amorphous Al2O3, reaction Al-O + CH3OH → Al-OCH3 + H-O of one molecule with one Al-O bond, at one 1.91 Å bond picked as typical, with the attacked Al bonded to 5 O, and the leaving O to 4 Al at angles of 91°, 92° and 156° to the bond, in the product
functional: r²SCAN+rVV10
remark: a learned potential made the glass; other bonds change too; the attacked bond doesn't fully break
Bader effective charge of the Al being attacked: 2.52 e
Bader charge q(O) of the leaving atom: -1.53 e
QTAIM charge of the molecule's O atom: -1.39 e
Bader charge on the transferred H atom: 0.64 e